Calculated properties

Q: What does HSE06 on r2SCAN geometries give for an In atom (bonded to 5 O; 3.35 Å from the defect) (the lower in coupling of 2 such) at an O vacancy holding one H (charge +1; as H on metal; the missing O was bonded to 1 In and 3 Zn; nearest metals Zn at 1.9 Å, Zn at 2.3 Å, In at 2.6 Å, Zn at 2.9 Å and Ga at 3.2 Å) in a-InGaZnO₄ cooled at a rate of 270 × 10¹² K/s (remark: such values missed their lab check, which had only other elements; a learned potential made the glass; includes a lasting rearrangement of the glass)?
A: The ¹¹⁵In nuclear quadrupole coupling constant (C_Q) is -165 MHz.